Calculated properties

Within VASP (PBE, initial state), the NC–Si–Si–Br dimer with O inserted into the dimer bond (+0.5% applied strain) is found to have a core-level shift (CLS) of N 1s of -0.77 eV and a Si 2p CLS (left atom) of 0.80 eV.